| Compound | System | Method | Remark | Standard free energy change ΔG° at 25 °C [kJ/mol] |
|---|---|---|---|---|
| aqueous conversion of [TiO(C2H4O2)(H2O)4]²⁺ (distorted octahedral, singlet, ligand bound by 1 carboxyl O, protonated at carboxyl O) to [TiO(C2H4O2)(H2O)5]²⁺ (pentagonal bipyramidal, singlet, ligand bound by 1 carboxyl O, protonated at carboxyl O) | balanced by liquid water; ligand, in any protonation state: acetate | ωB97M-V/SMD//B3LYP-D4 with no outer waters | not checked against measurements | 30.4 |